First-principles data

Bi2Al4O9(100) on an InSb(110) substrate by r²SCAN+rVV10 → work of separation 0.16 J/m², shortest distance across 3.46 Å, interface dipole -0.14 eV
Cmcm InPO4(011) on R-3c Ga2O3(01-12) by r²SCAN+rVV10 → work of separation 1.26 J/m², shortest distance across 1.93 Å, interface dipole 0.91 eV
Ca2Ge(100) on a ScVO4(110) substrate by r²SCAN+rVV10 → work of separation 1.33 J/m², shortest distance across 2.23 Å, interface dipole -2.58 eV
Pm-3m NdCd(100) on Fd-3m ZnRh2O4(100) by r²SCAN+rVV10 (remark: this method failed a lab check: work of separation) → work of separation 5.52 J/m²
AgMg(110)/AlN(11−20) interface by r²SCAN+rVV10 (remark: this method failed its lab check) → work of separation 1.50 J/m², work of adhesion (at most twice the metal's surface energy) 1.50 J/m², contact angle 68 degrees
β-W(111) on a Cs2SnCl6(111) substrate by r²SCAN+rVV10 (remark: this method failed a lab check: work of separation) → work of separation 1.94 J/m²
I4/mmm Ca4As2O(103) on R-3 CaSnF6(11-20) by r²SCAN+rVV10 → work of separation 1.76 J/m², shortest distance across 2.12 Å, interface dipole 0.70 eV
InGaN2(010) [wurtzite (10-10)] on a Nb2O5(100) substrate by r²SCAN+rVV10 → work of separation 1.37 J/m², shortest distance across 2.08 Å, interface dipole -1.18 eV